First-principles data

RPA@r2SCAN run on monoclinic C2H5NO2 (P2_1), external pressure of 4 GPa finished: enthalpy with the P31 phase taken as zero = -3.05 meV atom⁻¹